First-principles data

Within HSE06 hybrid DFT, K2HgO2 in #139 is found to have a calculated electronic band gap of 3.37 eV.

Within GGA-PBEsol, Co3In2O8 in #12 is found to have a G of 69 GPa and a Young's modulus of elasticity of 185 GPa.

Within r2SCANh, Ca2TiWO6 in P21/c is found to have a calculated smallest valence-to-conduction band separation at the same k-point of 0.79 eV, a mass density of 5.90 g/cm^3 and an energy relative to competing phases of 94 meV/atom.

Within r2SCAN+rVV10, AgGa2PSe2 in #119 is found to have an E_form of -0.49 eV per atom.

The (105) surface plane of Zr2Nb2Pt in #139 was studied in r2SCAN+rVV10, where its workfunction equals 4.35 eV.

CaYSbSe4 in #10 was studied in the study of doping limits (r2SCAN+rVV10, against HSE06's band edges), where its n-type pinning energy below the CBM equals 0.81 eV, its VBM-referenced Fermi energy at the hole-doping limit equals 0.20 eV and its higher of the two doping limits, each measured into the gap from its band edge equals 0.81 eV.

Mg4ZrN4 in #2 was studied in r2SCANh, where its E_form equals -1.12 eV per atom.

Zr2Ni2Si3 in Cmcm (compare: mixture) was studied in RPBE, where its V0 (RPBE) equals 15.17 Å^3/atom and its energy of formation E_f at the RPBE level equals -0.789 eV per atom.

Within r2SCAN meta-GGA, HfMoN2 in #194 is found to have a V/N of 10.9 Å^3/atom.

Within r2SCAN meta-GGA, Ca2PaP3 in #12 is found to have a V/N of 24.2 Å^3/atom.

A Rh-for-S substitution (Rh_{S}) in KSO2Br in #59 was studied in the study of a defect (r2SCAN+rVV10, against HSE06's band edges), where its defect formation energy for a midgap Fermi level, minimized over the allowed atomic chemical potentials equals 5.39 eV.

As measured, Mg3V2O8 (Cmce) has an optical gap of 3.85 eV (fundamental absorption boundary, optical absorption). Within an optimally tuned hybrid, Mg3V2O8 in Cmce is found to have a calculated electronic band gap of 5.82 eV.

Within r2SCAN meta-GGA, IrSi29N40 in #1 (remark: the magnetic order is undecided) is found to have a total magnetic moment per atom of 0.01 μB per atom.

Within r2SCAN+rVV10, LiEu2Zn in #123 is found to have a G of 17 GPa and a Young's modulus of elasticity of 41 GPa.

Within HSE06 hybrid DFT, NiMnF6 in #148 is found to have an E_form of -2.46 eV per atom.

Within HSE06 hybrid DFT, Ga3Re(NO2)4(NO3)16 in #1 is found to have a calculated smallest valence-to-conduction band separation at the same k-point of 1.62 eV.

Ca3Ag2Sn in #164 was studied in r2SCAN meta-GGA, where its bulk modulus B0 equals 42 GPa.

In12Ga4Ir2O15 in #34 was studied in r2SCAN meta-GGA, where its total magnetic moment per atom equals 0.00 μB per atom.

Ag8BiZn16Ga7S32 in #121 was studied in r2SCANh, where its total magnetic moment per atom equals 0.00 μB per atom.

Sc4NiIr2 in #166 was studied in r2SCAN meta-GGA, where its total magnetic moment per atom equals 0.00 μB per atom.

Within r2SCAN meta-GGA, the (100) surface plane of La5Tl2Bi2 in #64 (remark: on (100), next to La) is found to have an adsorption energy ΔE_ads of H2 dissociated into neighboring fragments, calculated with r2SCAN of -1.84 eV.

Within r2SCAN meta-GGA, the (110) surface plane of Ga2V3O8 in #64 is found to have a workfunction of 4.95 eV.

Within r2SCAN meta-GGA, EuNiN in #131 is found to have a mass density of 8.00 g/cm^3, an energy relative to competing phases of -5 meV/atom, an E_coh of 4.70 eV per atom and a density of states at the Fermi level of 0.89 per eV per atom.

Within r2SCAN meta-GGA, SrHfGeO5 in #15 is found to have an E_form of -3.02 eV per atom.